crystal & symmetry & system & method & E$_{vac}$ − E$_{CBM}$ [eV] \\
\hline
niobium mononitride (103) & I4$_1$md, tetragonal & terminated by N over NbN, from the bulk band edges & r2SCAN & 3.5 \\
SiSeS & Ima2 & (010) surface, ending in Se over S, from the bulk band edges & r²SCAN+rVV10 & 3.5 \\
Cd2ZnTe3 & Cc & (33-1) surface, ending in Cd2ZnTe3 over Cd2ZnTe3, from the bulk band edges & HSE06 & 4.0 \\
AlCuTeSe (11$\bar{1}$) & Cc, monoclinic & terminated by Se over Al, from the bulk band edges & HSE06 & 3.4 \\
tetragonal AlCrSbO6 & P42nm & (110) facet, terminated by 3 O over Al2Cr2Sb2O6, from the bulk band edges & HSE06 & 6.0 \\
Ba$_3$RhC$_3$N$_3$ (0001) & P6$_3$/m, hexagonal & terminated by Ba$_3$RhC$_3$N$_3$ over Ba$_3$RhC$_3$N$_3$, from the bulk band edges & r2SCAN & 1.9 \\
MnGeO$_4$ (010) & Cmmm, orthorhombic & terminated by O over MnGeO$_2$, from the bulk band edges & HSE06 & 6.7 \\
ZnBa$_2$S$_3$ (101) & Pnma, orthorhombic & terminated by a half layer of Zn over 2 S, from the bulk band edges & HSE06 & 2.8 \\
Zn$_2$CdMgO$_4$ (001) & I$\bar{4}$2m, tetragonal & terminated by a half layer of Zn over 2 O, from the bulk band edges & r2SCAN & 4.4 \\
Ag4P2S7 & C2/c & (110) surface, ending in S over Ag and 2 S, from the bulk band edges & r2SCAN & 3.8 \\
SnBe$_2$GeP$_4$ (110) & I$\bar{4}$, tetragonal & terminated by P over BeGe, from the bulk band edges & HSE06 & 4.2 \\
ZnMg$_3$O$_4$ (310) & Pm$\bar{3}$m, cubic & terminated by Mg$_2$O$_2$ over MgZnO$_2$, from the bulk band edges & r2SCAN & 1.4 \\